When BiTlS₄ (P4/nbm) is calculated with vdW-DF3-opt2, the net spin moment is 0.0 μB/atom.
We ran r2SCAN+rVV10 on HfSr₂S₄ (Pbam) and found that its net spin moment is 0.0 μB/atom.
We ran r2SCAN+U on VSrF₅ (P2₁/c) (remark: the magnetic order is undecided) and found that its net spin moment is 0.0 μB/atom.
When V₂TbK₂RbO₈ (P3̄m1) is calculated with r2SCAN+rVV10 (remark: 4f moments left out), the net spin moment is 0.0 μB/atom.
We ran r2SCAN+rVV10 on SnNb₆As (F4₁32) and found that its net spin moment is 0.0 μB/atom.
We ran r2SCAN+U on NiCs₅O₄ (P2₁/c) (remark: the magnetic order is undecided) and found that its net spin moment is 0.3 μB/atom.
We ran r²SCAN on WMgO₄ (P1̄) and found that its net spin moment is 0.0 μB/atom.
We ran r²SCAN on Zn2Hf(CN2)N2 (P-3m1) and found that its net spin moment is 0.0 μB/atom.
We ran r²SCAN on delta-MoN (P63mc) and found that its net spin moment is 0.0 μB/atom.
We ran r2SCAN+rVV10 on SnCaTe₂ (R3̄m) and found that its net spin moment is 0.0 μB/atom.
We ran r2SCAN+U on VPt₇O₁₆ (C2/m) and found that its net spin moment is 0.0 μB/atom.
We ran r2SCAN+rVV10 on Sb2As (P-3m1) and found that its net spin moment is 0.0 μB/atom.